First-principles data

Crystal & System & Method & Remark & ³¹P isotropic hyperfine interaction a$_{iso}$ [MHz] & Dipolar ³¹P hyperfine coupling T (A∥ = A$_{iso}$ + 2T) [MHz] \\
\hline
InP & P on the In site adjacent to P on the In site, charge +1, spin 1/2, about C1 symmetry, nucleus: P with 3 P at 2.18 to 2.26 Å, part of the defect, 2.63 Å from the atom with the most spin & hybrid DFT (HSE06) & this charge is never the stable one; the isotropic part lacks core polarization & 1731 & 65.2 \\